Simulation summary

mTASK gives a neutral Au vacancy in AuAlS2 (P42/m) (32-atom cell) a total magnetization of the cell of 1 μ_B and a highest spin magnetic moment among all atomic sites of 0.203 μ_B.
r2SCAN predicts that a Si-for-O substitution (Si$_{\mathrm{O}}$) (1-fold site) in tetragonal TiPbO$_3$ (P4mm) (1 in 18) has a total magnetization of the cell of 2 μ_B and a highest spin magnetic moment among all atomic sites of 0.533 μ_B.
r2SCAN+rVV10 predicts that a neutral vacancy on the Mo sublattice (V$_{\mathrm{Mo}}$) in MoFeIr$_6$ intermetallic (P4/mmm) (32-atom cell) (remark: not the ground state; doubtful) has a total magnetization of the cell of 14.72 μ_B.
r2SCAN predicts that an O-for-Cl substitution (O$_{\mathrm{Cl}}$) (next to 1 Mg and 2 Mn) in a sheet of Mg$_2$MnCl$_6$ (magnesium manganese chloride) (1 in 18) has a total magnetization of the cell of 14 μ_B and a highest spin magnetic moment among all atomic sites of 4.559 μ_B.
OFR2 gives Li substituting for Ge (site 2 of 2) in Ge2ZrTiO6 (R3m) (1 in 6) (remark: doubtful) a total magnetization of the cell of 0.125 μ_B and a highest spin magnetic moment among all atomic sites of 0.089 μ_B.
optB88-vdW predicts that an As-for-S substitution (As$_{\mathrm{S}}$) (next to 4 Zn) in Zn$_2$HgS$_2$Se (R3m) (1 in 8) (remark: doubtful) has a total magnetization of the cell of 0.003 μ_B and a highest spin magnetic moment among all atomic sites of 0.000 μ_B.
LDA predicts that a Bi-for-Mg substitution (Bi$_{\mathrm{Mg}}$) in Mg$_2$AgInS$_4$ (magnesium silver indium sulfide) (I$\bar{4}$2m) (1 in 10) (remark: doubtful) has a total magnetization of the cell of 0.247 μ_B and a highest spin magnetic moment among all atomic sites of 0.106 μ_B.
r2SCAN predicts that a Hg-for-Ga substitution (Hg$_{\mathrm{Ga}}$) (site 3 of 4) in Al$_3$Ga$_4$N$_5$P$_2$ (Cm) (1 in 8) (remark: doubtful) has a total magnetization of the cell of 0.375 μ_B and a highest spin magnetic moment among all atomic sites of 0.061 μ_B.
N12 gives a B-for-C substitution (B$_{\mathrm{C}}$) in MgCN$_2$ (P6$_3$/mmc) (25% B) (remark: doubtful: the moment doesn't fit the electron count, so bands are partly filled on this k-mesh) a total magnetization of the cell of 0.805 μ_B and a highest spin magnetic moment among all atomic sites of 0.331 μ_B.
mBJ predicts that Mn substituting for Pt in PtN2 (Pa-3) (12.5% Mn) has a total magnetization of the cell of 3 μ_B and a highest spin magnetic moment among all atomic sites of 2.799 μ_B.
r2SCAN predicts that B substituting for S in SO3 (P21/c) (1 in 8) has a total magnetization of the cell of 3 μ_B and a highest spin magnetic moment among all atomic sites of 1.075 μ_B.
PBEsol gives neutral antisite Ca on the Ru sublattice (Ca$_{\mathrm{Ru}}$) in CaRu$_2$O$_6$ (calcium ruthenium oxide) (P$\bar{3}$1m) (27-atom cell) (remark: doubtful) a total magnetization of the cell of 0.151 μ_B and a highest spin magnetic moment among all atomic sites of 0.935 μ_B.